Calculated properties

Formula & Space group & System & Theory & Result \\
\hline
Ni$_2$CuAl$_3$ & Cmmm, #65 & - & HISS & average DOS within approximately ±0.2 eV of the Fermi level 0.192 states/eV per atom; G$_H$ 84.04 GPa; isotropic Young's modulus in the Voigt–Reuss–Hill (VRH) scheme 214.7 GPa; Hill-averaged Poisson ratio 0.278; polycrystalline longitudinal sound velocity 6.736 km s⁻¹; aggregate shear-wave velocity V$_S$ 3.738 km s⁻¹ \\
HfPdCuGe2 & I-4m2 & - & WC & average DOS within approximately ±0.2 eV of the Fermi level 0.267 states/eV per atom \\
ScRhGa$_5$ & P4/mmm, #123 & - & BLYP & average DOS within approximately ±0.2 eV of the Fermi level 0.380 states/eV per atom \\
HfTe$_2$ & P6$_3$mc, #186 & pressure: 4.5 GPa & N12 & average DOS within approximately ±0.2 eV of the Fermi level 0.333 states/eV per atom \\
BaAg$_2$As$_2$ & I4/mmm, #139 & - & WC & average DOS within approximately ±0.2 eV of the Fermi level 0.407 states/eV per atom \\
Cr$_2$InB$_2$ & Cmmm, #65 & +1.5% uniaxial strain parallel to [010] & GGA-PBEsol & average DOS within approximately ±0.2 eV of the Fermi level 0.709 states/eV per atom; E(ε) − E(0) 1.350 meV/atom; uniaxial stress (tension positive) 2.667 GPa \\
VW$_3$N$_4$ & Amm2, #38 & - & vdW-DF-cx & average DOS within approximately ±0.2 eV of the Fermi level 0.492 states/eV per atom \\
CsRbCd$_2$Bi$_2$ & P4mm, #99 & - & r2SCAN+SOC & average DOS within approximately ±0.2 eV of the Fermi level 0.124 states/eV per atom \\
Zr2TaSi2 & P4/mbm & - & mBEEF & average DOS within approximately ±0.2 eV of the Fermi level 0.374 states/eV per atom \\
Ta$_2$NbSi & Ama2, #40 & - & WC & average DOS within approximately ±0.2 eV of the Fermi level 1.117 states/eV per atom \\
CuAgZnIn & F$\bar{4}$3m, #216 & - & HSE06 & average DOS within approximately ±0.2 eV of the Fermi level 0.161 states/eV per atom \\
ZnSnAs$_2$ & R3m, #160 & - & r²SCAN & average DOS within approximately ±0.2 eV of the Fermi level 0.034 states/eV per atom \\